According to r²SCAN+rVV10, β-Hg3K2Ge2S8 has an rms atomic displacement of potassium per Cartesian direction at 0 K of 0.067 angstrom, an rms atomic displacement of mercury per Cartesian direction at 0 K of 0.044 angstrom, an rms atomic displacement of germanium per Cartesian direction at 0 K of 0.043 angstrom and an rms atomic displacement of sulfur per Cartesian direction at 0 K of 0.058 angstrom. According to r²SCAN+SOC, tetragonal intermetallic Ni5RuPt4 (#123) has a MAE/V of -0.051 MJ/m³ and a magnetic anisotropy energy (MAE) of -0.014 meV per magnetic atom.